Simulation summary

a-InGaZnO4 (6.9 OH/nm²), O atom (bonded to C, and to Ga of the surface) of intact adsorbed HCOOH, areal coverage of 0.86 per square nanometer by r²SCAN+rVV10 (remark: one small patch, and a learned potential made the glass; the surface is metastable, as it has a lower form) -> d_O-C 1.24 Å, O(adsorbate)-Ga(surface) bond distance 2.19 Å, height relative to the topmost heavy atom of the surface before adsorption -0.2 Å